formula, symmetry, case, theory, remark, result
tetragonal Ni8Ir, #139, -, r²SCAN, -, density of states N(E) averaged over approximately E_F ± 0.4 eV 1.121 states/eV per atom; spin polarisation in the vicinity of the Fermi level -67.41 %; maximum local spin moment 0.924 Bohr magnetons
triclinic Cu2Pd4AlMg9, #1, near configuration, rMS-RPBEl, -, density of states N(E) averaged over approximately E_F ± 0.4 eV 0.331 states/eV per atom
hexagonal Co2Ta9S6, #189, -, HISS, -, density of states N(E) averaged over approximately E_F ± 0.4 eV 0.334 states/eV per atom
rhombohedral Pt4As7N, #146, -, GGA-PBEsol, -, density of states N(E) averaged over approximately E_F ± 0.4 eV 0.170 states/eV per atom; mixing energy relative to PtN2 and PtAs2 in the Pa-3 structure 156.1 meV atom⁻¹
trigonal SnZrScC, #164, "niobium substituting for scandium, 1 in every 8 substituted", SOGGA, "doubtful: the average over energy may be far from the value at the Fermi level itself, and can even change the other way", density of states N(E) averaged over approximately E_F ± 0.4 eV 0.409 states/eV per atom
TiMo2RuN4, P-3m1, "C substituting for N (next to 3 Mo and 3 Ti), 1 in 16", AM05, "doubtful: the cells may differ in a second way, such as a distortion that only some of them made, so their differences needn't come from the stated change", density of states N(E) averaged over approximately E_F ± 0.4 eV 0.627 states/eV per atom
hexagonal Zn6Zr2Ca, #191, -, vdW-DF3-opt2, -, density of states N(E) averaged over approximately E_F ± 0.4 eV 0.687 states/eV per atom
Ti5NbSb2, P-4m2, -, GGA-PBEsol, -, density of states N(E) averaged over approximately E_F ± 0.4 eV 1.379 states/eV per atom